First-principles data

[r2SCAN with semicore states] amorphous InGaZnO₄ generated with a cooling rate of 3 K/ps, Ga atom (bonded to 4 O at 1.80 to 1.88 Å), pristine, quenched model 5 (remark: such values missed their lab check; a learned potential made the glass; the sign means little, as η is near 1): quadrupole coupling C_Q of ⁷¹Ga = -12.0 MHz